{"compound": "Sn3SiC", "space_group": "Ima2", "system": "under 2 GPa", "method": "r²SCAN", "unit-cell edge length a [Å]": 2.926, "lattice parameter b [Å]": 5.652, "lattice constant c [Å]": 24.30, "density [g/cm³]": 6.549, "average distance from each atom to its closest neighbor [Å]": 2.317, "minimum first-shell distance around C [Å]": 1.667}